Computed values

| Formula | Symmetry | Method | Result |
|---|---|---|---|
| Y5CoBi2 | Pnma, No. 62 | r2SCAN+rVV10 | Bi 6p orbital occupancy per atom 3.8; centroid of the occupied Bi 6p PDOS (EF = 0) -3.02 eV |
| Na2YHgF8 | P-1 | DFT-r2SCAN | Y 4d orbital occupancy per atom 0.9; barycentre of the filled part of the Y 4d band referenced to the valence band edge Ev -2.34 eV; Hg 5d orbital occupancy per atom 9.5; barycentre of the filled part of the Hg 5d band referenced to the valence band edge Ev -4.66 eV; F 2p orbital occupancy per atom 5.6; barycentre of the filled part of the F 2p band referenced to the valence band edge Ev -1.73 eV |
| Co4Al11 | P-1, No. 2 | DFT-r2SCAN | Co 3d orbital occupancy per atom 8.1; centroid of the occupied Co 3d PDOS (EF = 0) -2.03 eV; Al 3p orbital occupancy per atom 2.2; centroid of the occupied Al 3p PDOS (EF = 0) -4.54 eV |
| SrCuAu4Zn2 | R-3m, No. 166 | DFT-r2SCAN | Cu 3d orbital occupancy per atom 9.8; centroid of the occupied Cu 3d PDOS (EF = 0) -2.57 eV; Au 5d orbital occupancy per atom 9.8; centroid of the occupied Au 5d PDOS (EF = 0) -4.74 eV; Zn 3d orbital occupancy per atom 10; centroid of the occupied Zn 3d PDOS (EF = 0) -7.61 eV |
| Zr2Pd2GaSb | I-42d, No. 122 | DFT-r2SCAN | Zr 4d orbital occupancy per atom 2.9; barycentre of the filled part of the Zr 4d band referenced to the valence band edge Ev -2.08 eV; Pd 4d orbital occupancy per atom 9.1; barycentre of the filled part of the Pd 4d band referenced to the valence band edge Ev -3.93 eV; Ga 4s orbital occupancy per atom 1.2; barycentre of the filled part of the Ga 4s band referenced to the valence band edge Ev -6.08 eV |
| Sr2Ir3PtSb4 | P-4m2, No. 115 | DFT-r2SCAN | Sb 5p orbital occupancy per atom 3.5; centroid of the occupied Sb 5p PDOS (EF = 0) -4.08 eV |
| K3Al2(AsO4)3 | Pna21, No. 33 | DFT-r2SCAN | K 3p orbital occupancy per atom 6.0; barycentre of the filled part of the K 3p band referenced to the valence band edge Ev -11.08 eV; Al 3p orbital occupancy per atom 0.7; barycentre of the filled part of the Al 3p band referenced to the valence band edge Ev -4.17 eV; As 4s orbital occupancy per atom 0.5; barycentre of the filled part of the As 4s band referenced to the valence band edge Ev -8.62 eV |
| Co4GaAl3 | Pmmm, No. 47 | DFT-r2SCAN | Al 3p orbital occupancy per atom 2.3; centroid of the occupied Al 3p PDOS (EF = 0) -4.55 eV |